First-principles data

Calculations on Al2C [P6_3/mmc, hexagonal] with Boltzmann equation in r2SCAN yield a mean relative phonon linewidth at room temperature (r2SCAN) of 1.1 %.

Calculations on Ag2S3 [Fdd2, orthorhombic] with Boltzmann equation in r2SCAN yield a mean relative phonon linewidth at room temperature (r2SCAN) of 9.1 %.

Calculations on La2SnSe [R-3m, rhombohedral] (temperature: 300) with Boltzmann equation in r2SCAN yield a mean relative phonon linewidth at room temperature (r2SCAN) of 0.7 % and a proportion of κL due to wave-like phonon tunnelling at room temperature (Boltzmann equation, r2SCAN) of 0.95 %.

Calculations on CuHg2InSe4 [I-42m, tetragonal] (temperature: 300) with Boltzmann equation in r2SCAN yield a mean relative phonon linewidth at room temperature (r2SCAN) of 5.0 % and a relative coherence contribution to the lattice thermal conductivity at room temperature (r2SCAN) of 7.82 %.

Calculations on monoclinic Rb2MoO4 with Boltzmann equation in r2SCAN yield a mean relative phonon linewidth at room temperature (r2SCAN) of 12.9 %.

Calculations on BeZnPb2As4 [I-4, tetragonal] with Boltzmann equation in r2SCAN yield a mean relative phonon linewidth at room temperature (r2SCAN) of 0.6 %.

Calculations on MnSc2O4 [Fd-3m] with Boltzmann equation in r2SCAN yield a mean relative phonon linewidth at room temperature (r2SCAN) of 1.4 %.

With Boltzmann equation in r2SCAN, we obtain for CuMnGaS3 [I-42d] (temperature: 300) a mean relative phonon linewidth at room temperature (r2SCAN) of 2.3 %.

Calculations on Y2CTe [R-3m, rhombohedral] (temperature: 300) with Boltzmann equation in r2SCAN yield a mean relative phonon linewidth at room temperature (r2SCAN) of 2.4 %.

Calculations on Cs6BaCl8 [Fm-3m, cubic] with Boltzmann equation in r2SCAN yield a mean relative phonon linewidth at room temperature (r2SCAN) of 10.7 %.

With Boltzmann equation in r2SCAN, we obtain for Ag2CdGeTe2Se2 [C2] (temperature: 300) a mean relative phonon linewidth at room temperature (r2SCAN) of 8.3 %.

Calculations on Gd5Te7 [P-1, triclinic] (temperature: 300) with Boltzmann equation in r2SCAN yield a mean relative phonon linewidth at room temperature (r2SCAN) of 1.1 % and a proportion of κL due to wave-like phonon tunnelling at room temperature (Boltzmann equation, r2SCAN) of 3.63 %.

Calculations on Hg3Se2S [Cc, monoclinic] with Boltzmann equation in r2SCAN yield a mean relative phonon linewidth at room temperature (r2SCAN) of 14.9 %.

With Boltzmann equation in r2SCAN, we obtain for CuGaTeSe [Pmm2] (temperature: 300) a mean relative phonon linewidth at room temperature (r2SCAN) of 1.5 %.

With Boltzmann equation in r2SCAN, we obtain for La2SnTe [I4_1/amd, tetragonal] (temperature: 300) a mean relative phonon linewidth at room temperature (r2SCAN) of 0.4 % and a proportion of κL due to wave-like phonon tunnelling at room temperature (Boltzmann equation, r2SCAN) of 2.37 %.

With Boltzmann equation in r2SCAN, we obtain for Ba5SrO6 [C2/m, monoclinic] a mean relative phonon linewidth at room temperature (r2SCAN) of 8.7 %.

Calculations on Sc2SiTe [R-3m, rhombohedral] with Boltzmann equation in r2SCAN yield a mean relative phonon linewidth at room temperature (r2SCAN) of 0.8 %.

Calculations on YMnGaO5 [Pbam] with Boltzmann equation in r2SCAN yield a mean relative phonon linewidth at room temperature (r2SCAN) of 1.4 %.